Computed values

HSE06 ΔSCF on r2SCAN geometries run on amorphous InGaZnO4 of low density (5.53 g/cm³), O atom (neighbours Ga at 1.85 Å (which has 4 O), In at 2.08 Å (5 O), In at 2.09 Å (5 O)), defect-free, quenched sample 3 (remark: not checked against measurements; a learned potential made the glass) finished: core-level O 1s binding-energy shift (relative to its element's mean in the defect-free film) = 0.05 eV